Calculated properties

| Formula | Symmetry | Functional | Remark | Bulk elastic modulus [GPa] |
|---|---|---|---|---|
| magnesium boron nitride (Mg3BN3) | P4/mmm, tetragonal | DFT-PBEsol | - | 119 |
| LiAgB2Te4 | I-4, tetragonal | MACE-MPA-0 (machine-learned potential) | doubtful: it relaxed to a cell whose proportions differ from the given one's by over 8% | 35 |
| TiNbCN | P-3m1, trigonal | DFT-PBEsol | - | 285 |
| NiPdZn10 | C2/m, monoclinic | PET-OMat-S (machine-learned potential) | - | 96 |
| CuAgSb | P4/nmm, tetragonal | PET-OMat-S (machine-learned potential) | - | 83 |
| La2Ni2Ga | Immm, orthorhombic | DFT (r2SCAN) | - | 79 |
| Pb2SnS2Te | P-3m1, trigonal | PET-OMAD-S (machine-learned potential) | - | 51 |
| Al3As3Si3SeS2 | P31m, trigonal | rev-vdW-DF2 | - | 34 |